| formula | space group | method | minimum Mg–neighbor distance d$_{min}$ [Å] |
|---|---|---|---|
| magnesium metal | C2/m, no. 12 | PBEsol | 3.149 |